## ScIn₂GaN₄ (space group #8), -1.5% biaxial strain in the (001) plane, other dimensions held
HSE results
calculated smallest direct gap: 2.215 eV

## Zr2VN3 (space group P-3m1)
PET-OMat-S (machine-learned potential) results
lowest optical phonon at the zone centre (negative if imaginary): 135.3 cm⁻¹